Simulation summary

BN (space group F-43m), N on B's site, net spin 0 μB at charge +2 and 1 μB at charge +1 / HSE (remark: the carrier changes its orbital on the way; such barriers missed their lab check, and real ones can be far lower) / Marcus barrier height for electron trapping at the defect with charge +2: 0.53 eV / height of the crossing point above the initial-state minimum in the configuration coordinate diagram, hole capture at q = +1: 0.00 eV / ΔEb for h⁺ capture (Marcus), initial charge state +1: 0.06 eV
magnesium- and zirconium-codoped wurtzite AlN, with 8.33% and 8.33% of cation sites occupied, respectively, (0001) film at +3% biaxial strain, one quasi-random Al40Mg4Zr4N48 cell, uniform polarization reversal through the layered hexagonal structure / r2SCAN+rVV10 (remark: not checked against measurements) / transition-state energy for polarization switching, relative to the initial polar state: 136.5 meV per formula unit / energy difference between the reversed and initial states at fixed dopant positions: -0.7 meV per formula unit / spontaneous polarisation along c, taken as half the switched charge: 106.9 μC/cm2
β-Si3N4(0001) surface with 6.0 NH2/nm² and 6.0 NH/nm², reaction N-SiH2Cl* + NH3 + NH3 → N-SiH2(NH2)* + NH3·HCl (co-reactant's ligand exchange; following N-H* + SiH2Cl2 → N-SiH2Cl* + HCl; the grafted Si is bonded to one NH of the surface), 1.50 nm² cell / HSE06-D3(BJ)//r2SCAN+rVV10 (remark: not checked against measurements) / E_ads of both co-adsorbed molecules before reaction (negative if bound): -0.67 eV / energy of reaction from isolated reactants to adsorbed products, before any product desorbs: -0.57 eV
Q³ α-cristobalite SiO2(101) surface (4.9 SiOH nm⁻²), band of the O-H stretch of weakly hydrogen-bonded OH bonded to Si (the higher in wavenumber of 2 such; 2 modes per cell) at the reacting site before the step O-H* + SiMe2(NMe2)2 → O-SiMe(NMe2)2* + CH4, 1.6 nm² cell / GGA-PBEsol (remark: not checked against measurements) / surface-normal component of the infrared intensity per cell: 2.9 km/mol
adsorbed CH3CH(CH3)NH on Al-terminated NiAl(100) / rev-vdW-DF2 / shortest adsorbate-to-substrate N–Al bond distance: 2.01 Å / C–C bond length in the adsorbate: 1.53 Å / C–N bond length in the adsorbate: 1.49 Å
near-interface O interstitial at Al2O3 on GaN(0001), 2.2 Å into the GaN from interface 1, the Ga face, (0001), of GaN against Al2O3, bonded to 4 Ga at charge +2, bonded to 3 Ga at charge -2, Fermi level at the VBM of GaN, against O2 molecules / HSE (remark: one site in one model; not checked against measurements) / E_form(q = 0): 1.31 eV / E_form(q = -1): 4.70 eV
gas-phase dissociative electron attachment e⁻ + Y(NEtMe)2(OH) → Y(NEtMe)2⁻ + OH / ωB97M-V//ωB97X-D3(BJ) (remark: not checked against measurements) / thermochemical onset at 0 K: 4.75 eV
V_O near the interfaces of SiO2 on polar-terminated Al0.25Ga0.75N, 2.6 Å into the amorphous SiO2 from interface 1, the metal face, (0001), of Al0.25Ga0.75N against SiO2, at a site bonded to 2 Si / TASK (remark: one site in one model; a metastable level in HSE06; the same calculation in HSE06 missed its lab check) / +2/+1 trap level above the Al0.25Ga0.75N valence band edge: 1.58 eV / +1/0 trap level above the Al0.25Ga0.75N valence band edge: 0.59 eV
TiTaN2 (space group I41/amd), interstitial Re, an ordered alloy / PBEsol on r2SCAN geometries (remark: not checked against measurements) / Re defect formation energy (reference: elemental bulk Re): 9.51 eV
a-Al2O3 with F coverage of 7.2 nm⁻², Al atom (bonded to O and 2 C, and to F of the surface) of intact adsorbed AlMe2(OiPr), coverage 0.90 per nm² / HSE06 ΔSCF on r2SCAN+rVV10 geometries (remark: its lab check passed, but had no case like this; one small patch, and a learned potential made the glass; the surface is metastable, as it has a lower form; a bond of the surface opens) / Al 2p3/2 core-level shift with respect to the substrate line: -1.35 eV
gaseous AuMe(CNMe), name: methyl(methyl isocyanide)gold / G0W0@ωB97X-D3(BJ)//ωB97X-D3(BJ) (remark: not checked against measurements) / binding energy of the occupied level numbered 1 from the HOMO, degenerate sets counted once: 8.5 eV / binding energy of the occupied level numbered 2 from the HOMO, degenerate sets counted once: 10.1 eV / binding energy of the occupied level numbered 3 from the HOMO, degenerate sets counted once: 10.2 eV / binding energy of the occupied level numbered 4 from the HOMO, degenerate sets counted once: 10.2 eV / binding energy of the occupied level numbered 5 from the HOMO, degenerate sets counted once: 12.8 eV / binding energy of the occupied level numbered 6 from the HOMO, degenerate sets counted once: 13.8 eV
Mo3Al (space group Pm-3n), vacancy-mediated migration of Re, on Mo's site, paired with a vacancy of Mo / PBEsol on r2SCAN geometries (remark: not checked against measurements) / solute–vacancy binding enthalpy at 0 K (positive when the pair is bound): 0.15 eV
the reaction AlCpI2* → AlCpI* + I* on Al-terminated Ni2Al3(10-11) / rev-vdW-DF2 (remark: this method missed its lab check; an adsorbate's ring lies on the surface, and has nearly left its metal) / activation barrier relative to the adsorbed reactant: 0.11 eV
2H-MoS2 (space group P63/mmc), F on S's site next to O on S's site, 2H polytype, at the measured lattice, charge 0, Cs symmetry, local vibrational mode: the 3rd highest of 4 / HSE / ω_harm: 509 cm⁻¹
amorphous InGaZnO4 generated with a cooling rate of 270 K/ps, Ga atom (bonded to 4 O; 3.39 Å from the defect) at two interstitial H from a split H2 (charge 0; as one H on metal and a hydroxyl; the metals nearest to either H are Zn at 1.7 Å, In at 2.1 Å, Zn at 2.5 Å, Zn at 2.5 Å and In at 2.7 Å) / LAK on r2SCAN geometries (remark: such values missed their lab check; a learned potential made the glass) / nuclear quadrupole coupling constant C_Q of ⁷¹Ga: -16.9 MHz
single Rh adatom at a type-A step edge (square microfacet) of Au(111) / transition-state theory on PBEsol with r2SCAN+rVV10's prefactor (remark: the same calculation in r2SCAN+rVV10 missed its lab check on barriers; the adatom is metastable, as it's lower once it enters or rearranges the surface) / rate constant k(25 °C) per path for descent of the step by hopping: 0.088 s⁻¹ / rate constant k(100 °C) per path for descent of the step by hopping: 42 s⁻¹ / rate constant k(250 °C) per path for descent of the step by hopping: 48000 s⁻¹ / rate constant k(400 °C) per path for descent of the step by hopping: 2.4e+06 s⁻¹
the reaction Pt(cyclo[CH2CH2CHCHCH2CHCHCH])(CH3)2* → Pt(CH3)2* + cyclo[CH2CH2CHCHCH2CHCHCH]* on Pt(111) / rev-vdW-DF2 (remark: this method puts whole depositions too far uphill; an adsorbate's ring lies on the surface, and has nearly left its metal) / reaction energy relative to isolated adsorbed species, without coadsorbate interactions: -0.36 eV
the second intermediate in the aqueous cleavage of the Si-N bond of SiF3-NHSiH3 (a cluster model of silicon nitride) by HF, 2 further explicit waters, etchant at 1 mol/L, associative path; at this point: adduct / ωB97M-V/SMD//B3LYP-D4 / Si(central)–N(leaving) Wiberg index: 0.48 / IAO-derived charge of the silicon center: 2.06 e / IAO partial charge of the leaving nitrogen atom: -0.96 e
wurtzite GaN (space group P63mc), nearest-neighbor F_N–Ca_Ga pair, in its lowest form at each charge / HSE (remark: not checked against measurements) / relaxation volume in charge state +1 with the Fermi level at the valence band maximum: 13.9 Å³ / relaxation volume ΔV_rel of the +1 charge state, Fermi energy at the conduction band edge: 20.0 Å³ / dE_f/dε_∥ ((001) biaxial strain, tension positive, charge state +1, EF = E_VBM): -329 meV/% / rate of change of the formation energy with uniaxial-stress tensile strain along [100], q = +1, Fermi energy at the valence band edge, lowest value over orientations: -114 meV/% / upper limit over orientations of the formation energy vs. tensile strain slope, uniaxial stress along [100], charge +1, Fermi energy at the valence band edge: -106 meV/%
rutile GeO2 (space group P42/mnm), Cr_Ge, charge -1, spin 3/2, about D2h symmetry, nucleus: Cr with 6 O at 1.94 to 1.97 Å, part of the defect and with the most spin / HSE (remark: transition-metal guests' couplings missed their lab check; the orbital term is left out, and may be large) / weakest principal component of the chromium-53 hyperfine interaction: 28.6 MHz / intermediate-magnitude principal value of the ⁵³Cr hyperfine tensor: 29.8 MHz / ⁵³Cr hyperfine tensor eigenvalue with the largest absolute value: 32.2 MHz / core-polarization contribution to the ⁵³Cr isotropic hyperfine constant: 54.7 MHz
gas-phase adduct of PtCl2(CO) with H2S preceding oxidative addition to form PtH(SH)Cl2(CO), singlet / PBE0-D3(BJ)//ωB97X-D3(BJ) (remark: not checked against measurements) / relative enthalpy ΔH at 298 K (isolated reactants taken as zero): -144.4 kJ/mol
amorphous indium-gallium oxide (1:5 In:Ga), Ga atom (bonded to 4 O; 3.55 Å from the defect) at an O vacancy holding one H (charge -1; as H on metal; the missing O was bonded to 1 In and 2 Ga; nearest metals Ga at 1.7 Å, In at 1.9 Å, Ga at 2.1 Å, Ga at 3.1 Å and Ga at 3.6 Å) / HSE06 on r2SCAN geometries (remark: such values missed their lab check; a learned potential made the glass; metals trap two of the electrons, and in HSE06 such forms are almost never as stable as charge +1; the sign means little, as η is near 1) / nuclear quadrupole coupling constant C_Q of ⁷¹Ga: -17.2 MHz
gas-phase ion-pair formation e⁻ + Te(NEt2)(OH) → Te(NEt2)⁺ + OH⁻ + e⁻ / B2GP-PLYP-D3(BJ)//ωB97X-D3(BJ) (remark: not checked against measurements; a ground state's spin is unsure) / thermochemical onset at 0 K: 8.16 eV
reactant complex (RC) of the protolysis Ta(CH3O)2F3(g) + CH3OH(g) → Ta(CH3O)3F2(g) + HF(g), singlet / ωB97M-V//ωB97X-D3(BJ) (remark: not checked against measurements) / relative enthalpy ΔH at 298 K (isolated reactants taken as zero): -88.9 kJ/mol
fluorinated monoclinic HfO2(-111) with 18.3 F per nm², after 4.6 exchanges per nm² of O for 2 F, one impact of a neutral 50 eV Ar atom, incident along the normal, aimed at a point 0.1 Å from the highest Hf atom, on a line that passes 1.35 Å from F 1.2 Å above the top and 1.67 Å from F 1.0 Å above the top, slab at 0 K, depths below the host's highest atom, negative above it / r2SCAN molecular dynamics (remark: one trajectory, not a mean) / slab KE at t = 28.7 fs: 26.02 eV / slab KE at t = 36 fs: 24.67 eV / slab KE at t = 43.1 fs: 21.88 eV / slab KE at t = 50.1 fs: 20.79 eV / slab KE at t = 90.5 fs: 18.26 eV / slab KE at t = 299.6 fs: 10.97 eV
CHNH2* splitting into NH2* and CH* on the (110) facet of D0₂₃-ZrAl3, Al-terminated / optB88-vdW//rev-vdW-DF2 (remark: the same calculation in rev-vdW-DF2 missed its lab check) / activation barrier relative to the adsorbed reactant: 0.67 eV
layered hexagonal (held flat) AlN with Zn on 16.7% of the cation sites and Zr on 16.7% of the cation sites, clamped to the wurtzite phase's (0001) plane at -3% biaxial strain, one quasi-random Al32Zn8Zr8N48 cell / HSE06 on r2SCAN+rVV10 geometries (remark: not checked against measurements) / energy of the highest occupied state measured from the wurtzite film's, with the anions as the common reference: 0.19 eV / E_CBM − E_CBM(wurtzite film), aligned at the anions: 0.20 eV
tetragonal MgF2, Ru_i / DD-RSH-CAM (remark: a lower state may be missing; less sure for a partly filled d or f shell; an unsure finite-size correction; the carriers may be the host's own; a charge may not be stable; the host's gap may be too wide; this method missed its lab check) / transition level ε(5+/4+) measured from the VBM: 1.03 eV / transition level ε(5+/4+) measured down from the CBM: 13.18 eV
Ti2CN (space group I41/amd), interstitial Sn, an ordered alloy / r²SCAN (remark: not checked against measurements; it pushes an atom of N off its site) / Sn defect formation energy (reference: elemental bulk Sn): 12.79 eV
3C-SiC, nearest-neighbor B_Si–B_C pair, 3C polytype, charge +1, spin 1/2, about Cs symmetry, nucleus: Si with 3 C at 1.85 to 1.88 Å and 1 B at 1.99 Å, 1.99 Å from the atom with the most spin, mean of 2 alike / HSE (remark: probably depends on the cell's size; the isotropic part lacks core polarization) / eigenvalue of A(²⁹Si) closest to zero: -14.4 MHz / ²⁹Si A-tensor principal component of second-largest magnitude: 23.2 MHz / ²⁹Si principal hyperfine coupling constant of largest magnitude: 24.6 MHz
bixbyite In2O3, Cd_In, on the In site with 6 O neighbours at a mean 2.19 Å, net spin 1 μB at charge 0 and 0 μB at charge -1 / HSE (remark: such barriers missed their lab check, and real ones can be far lower) / Eb,n (classical, CC diagram, q = 0 before capture): 0.39 eV / Marcus barrier height for electron trapping at the defect with charge 0: 0.55 eV
AlN(0001) with H background coverage around the reaction site, reaction AlCH3(g) + NH2* → NH(AlH(CH3))* (insertion in a surface bond) at a surface Al atom, H on three top atoms in four, a neighbouring Al bears H, 1.00 nm² cell / RPBE//r2SCAN+rVV10 (remark: not checked against measurements; a lower path may exist; the path was followed in a higher electronic state; the surface rearranged as it relaxed) / TS energy vs. separated reactants: -0.84 eV / reverse barrier: 1.90 eV